Calculated properties

Q: What does LDA give for BaZnVO4 (I4mm) (at 2.5 GPa)?
A: The volumetric change is -2.493 %.